Calculated properties

According to PBEsol, the band of the O-H stretch of OH bonded to Ru and Si (one mode per cell) at the reacting site after the step O-H* + Ru(EtCp)(dmpd) → O-Ru(EtCp)* + Hdmpd (dmpd = 2,4-dimethylpentadienyl) on α-cristobalite SiO₂(101) with a single-silanol density of 4.9 nm⁻² (1.6 nm² cell) (remark: not checked against measurements; the product may have lower forms; rough, from few k-points) has an IIR per cell (in-plane, x + y) of 78 km/mol. According to PBEsol, the band of the rock of SiH2 bonded to Ge and Si (mixed with the rock of SiH3 bonded to Si; motion of the slab's own bonds; one mode per cell) at the reacting site after the step Si2H6(g) → Si2H5* + H* (at the two atoms of one dimer (bare Si and bare Ge)) on otherwise H-covered Si(001)-2×1 (2.4 nm² cell) (remark: not checked against measurements; the product may have lower forms; less sure, as it couples to atoms that were held) has an infrared intensity per cell for polarization perpendicular to the surface of 1.7 km/mol.